First-principles data

compound  space group  system  functional  ionization energy [eV]
Ga3PAs2  Imm2  (100) face, t_film = 6.0 Å  PBE+D3  5.16